Calculated properties

We ran r2SCAN+rVV10 on the (20-25) surface plane of rhombohedral Br8Na2Pb3 (space group R-3m, #166) and found that its specific surface energy is 0.20 J/m^2.

We ran DFT-r2SCAN on the (01-12) surface of Ti6N (space group R-3) and found that its specific surface energy is 2.39 J/m^2.